Simulation summary

According to r2SCAN+U, BaW2O6 (C2/m, #12) has a maximum phonon wavenumber of 778 1/cm, a frequency of the uppermost LO branch as q → 0 of 765 1/cm, a ⟨ωph⟩ of 348 1/cm, a Debye temperature from the mean phonon frequency of 667 K, a max. phononic bandgap width of 40 1/cm and a phonon zero-point energy EZP of 64.7 meV/atom.
At the r2SCAN+U level, dysprosium chromate (I4122, #98) shows a maximum phonon wavenumber of 945 1/cm, a ⟨ωph⟩ of 372 1/cm, a Debye temperature from the mean phonon frequency of 714 K, a max. phononic bandgap width of 263 1/cm, a phonon zero-point energy EZP of 69.3 meV/atom and a mass-specific isochoric heat capacity at 298 K of 0.404 J g⁻¹ K⁻¹.
According to DFT-r2SCAN, LaGeS3 (P21/c, #14) has a maximum phonon wavenumber of 427 1/cm, a frequency of the uppermost LO branch as q → 0 of 427 1/cm, a ⟨ωph⟩ of 198 1/cm, a Debye temperature from the mean phonon frequency of 379 K, a max. phononic bandgap width of 46 1/cm and a phonon zero-point energy EZP of 36.7 meV/atom.
According to r2SCAN+rVV10, HoAgTe2 (P-421m, #113) has a maximum phonon wavenumber of 170 1/cm, a frequency of the uppermost LO branch as q → 0 of 169 1/cm, a ⟨ωph⟩ of 93 1/cm, a Debye temperature from the mean phonon frequency of 179 K, a max. phononic bandgap width of 0 1/cm and a phonon zero-point energy EZP of 17.4 meV/atom.